DFT results

Calculations on high-temperature hexagonal barium aluminum oxide with DFT-r2SCAN yield a G of 39.9 GPa, a modulus of elasticity in tension of 105 GPa, a Poisson ratio (ν) of 0.31, a calculated density of 4.06 g cm⁻³, a bulk modulus of 93.1 GPa and a universal elastic anisotropy index of 0.75. Experiment gives BaAl2O4 (P63) a density of 3.99 g/cm³.

Calculations on ZnGaAlTe4 (zinc gallium aluminum telluride) [#82] with r2SCAN+rVV10 yield a hole effective mass m_h* in the (001) plane of 0.50 m0 and a hole effective mass along the c axis of 0.60 m0.

With r2SCAN+U, we obtain for Ca2HfWO6 [P21/c] a volume of 12.4 Å³/atom.

With DFT-r2SCAN, we obtain for Cs2TiP4O13 [P-1] a nearest-neighbour P–O distance of 1.47 angstrom, a nearest-neighbour Ti–O distance of 1.92 angstrom and a nearest-neighbour Cs–O distance of 2.96 angstrom.

Calculations on Ni3P2S8 [P-3m1] with r2SCAN+rVV10 yield a G of 12.7 GPa, a modulus of elasticity in tension of 32.1 GPa, a Poisson ratio (ν) of 0.27, a calculated density of 3.04 g cm⁻³, a bulk modulus of 23.1 GPa and a universal elastic anisotropy index of 1.1.

With r2SCAN+rVV10, we obtain for KZrCl14 (potassium zirconium chloride) [#1] an effective hole mass along a direction 3° from the a axis of 3.8 m0, a hole eff. mass (2° from c) of 7.4 m0 and a hole effective mass along b* of 30 m0.

With DFT-r2SCAN, we obtain for Cu2GaSbS4 [#31] a conduction-band effective mass of 0.57 m0.

Calculations on Ba3GaAlSi2 (barium gallium aluminum silicide) [#44] with DFT-r2SCAN yield a plasma energy of 2.13 eV, an rms Fermi velocity ⟨v_F²⟩^(1/2) of 3.86 ×10⁵ m/s, a bulk resistivity × electron mean free path of 43.1 ×10⁻¹⁶ Ω m², a lowest free-carrier plasma energy of 0.66 eV, a maximum plasma energy ħω_p of 3.03 eV and a ρλ product along the best axis of 22.9 ×10⁻¹⁶ Ω m².

With r2SCAN+rVV10, we obtain for ordered Hf0.75Zr0.25Se2 [#166] a hole effective mass m_h* in the (001) plane of 0.26 m0 and a hole effective mass along the c axis of 2.4 m0.

With r2SCAN+rVV10, we obtain for AgInCl4 (silver indium chloride) [#112] a m_e* (DOS) of 0.47 m0, an effective density of states at the conduction band edge at room temperature of 8.2e+18 cm⁻³, an energy separation between the two lowest conduction bands of 0.73 eV, an effective mass of holes of 4.0 m0, a density of states effective mass of holes of 9.5 m0 and a hole effective density of states (Nv) at room temperature of 7.3e+20 cm⁻³.

With r2SCAN+U+rVV10, we obtain for nchwaningite (Mn2SiO3(OH)2·H2O) a density of states effective mass of holes of 18 m0, a hole effective density of states (Nv) at room temperature of 1.9e+21 cm⁻³ and a separation of the two highest valence bands in the VBM spin channel of 0.00 eV.

Calculations on Na3CrH7 [Cm] with DFT-r2SCAN yield a volume of 10.2 Å³/atom.